Simulation summary

| crystal | symmetry | system | method | computed band gap [eV] |
|---|---|---|---|---|
| ScAl5In2N8 | P2/m | - | DFT (LDA) | 2.05 |
| WHfO₄ | Pmn2₁ | (100)-oriented surface, 7.6-Å-thick slab | DFT-r2SCAN | 0.00 |
| ordered Hf₀.₅Zr₀.₅S₂ | C2/m | nanosheet, number of layers: 1 | DFT (LDA) | 0.88 |
| ScGe₂SbTe₅ | P3m1 | - | HSEsol | 0.68 |
| WMo3S8 | Pm | - | HSE06@PBE | 1.27 |
| Hf2ZrS2Se4 | Cm | sheet, 2 layers | DFT-HSE06 | 1.40 |
| α-cristobalite-like CO₂ | - | (100)-oriented surface, 4.0-Å-thick slab | DFT-r2SCAN | 5.38 |
| Si₄Ge₃C | P3m1 | - | rev-vdW-DF2 | 0.00 |